[HSE06 hybrid DFT] Cs5HF4 in I4/m, (110) surface, 13.4 Å film: z_max − z_min of the slab's atomic positions = 12.39 Å, shortest interatomic contact = 2.788 Å
[HSE06 hybrid DFT] ZrNH in F-43m, (110) surface, 5.3 Å film: z_max − z_min of the slab's atomic positions = 4.575 Å, shortest interatomic contact = 1.997 Å
[HSE06 hybrid DFT] (100)-oriented CsNa₂H₃ surface in #71, 8.2 Å thick: z_max − z_min of the slab's atomic positions = 6.516 Å, shortest interatomic contact = 2.179 Å
[r2SCAN meta-GGA] (101)-oriented Hf₂PdH₂ surface in #139, 12.2 Å thick: z_max − z_min of the slab's atomic positions = 11.08 Å, shortest interatomic contact = 1.918 Å
[DFT (PBEsol)] (010)-oriented RbH₂OF surface in #62, 6.2 Å thick: z_max − z_min of the slab's atomic positions = 4.619 Å, shortest interatomic contact = 0.997 Å
[HSE06 hybrid DFT] (0001)-oriented hexagonal YH₃O₃ surface in #176, 7.0 Å thick: z_max − z_min of the slab's atomic positions = 6.843 Å, shortest interatomic contact = 0.959 Å
[DFT (PBEsol)] rock-salt CrN in Fm-3m, (001) surface, 4.1 Å film (remark: not the ground state): z_max − z_min of the slab's atomic positions = 2.124 Å
[HSE06 hybrid DFT] (101̄0)-oriented Ca₂H₃Br surface in #164, 10.0 Å thick: z_max − z_min of the slab's atomic positions = 9.037 Å, shortest interatomic contact = 2.087 Å
[r2SCAN meta-GGA] (001)-oriented cubic V₄GaSe₈ surface, 10.0 Å thick (remark: doubtful: the cells may differ in a second way, such as a distortion that only some of them made, so their differences needn't come from the stated change): z_max − z_min of the slab's atomic positions = 8.378 Å
[DFT (PBEsol)] (112̄0)-oriented KInH surface in #166, 7.6 Å thick: z_max − z_min of the slab's atomic positions = 5.188 Å, shortest interatomic contact = 1.908 Å
[HSE06 hybrid DFT] calcium nitride hydride (Ca₂NH) in #166, (112̄0) face, 7.1 Å thick: z_max − z_min of the slab's atomic positions = 5.117 Å, shortest interatomic contact = 2.260 Å
[DFT (PBEsol)] KH2N in P21212, (010) surface, 10.5 Å film: z_max − z_min of the slab's atomic positions = 9.928 Å, shortest interatomic contact = 1.033 Å
[HSE06 hybrid DFT] CsHO in Pnma, (010) surface, 8.6 Å film: z_max − z_min of the slab's atomic positions = 6.927 Å, shortest interatomic contact = 0.962 Å
[HSE06 hybrid DFT] Cs2PtH4 in P42/mnm, (100) surface, 12.2 Å film: z_max − z_min of the slab's atomic positions = 11.29 Å, shortest interatomic contact = 1.639 Å
[r2SCAN meta-GGA] (100)-oriented ZnIn₅Ga₄ surface in #12, 8.4 Å thick (remark: doubtful): z_max − z_min of the slab's atomic positions = 6.767 Å